Computed values

formula; space group; theory; density [g/cm³]; mean distance to the nearest neighbour [Å]; lattice constant a [Å]; lattice constant c [Å]; mean distance from the Zr site to its 3 nearest neighbours [Å]
ZrTaGaC; P-3m1, no. 164; r2SCAN; 9.478; 2.386; 3.221; 13.81; 2.267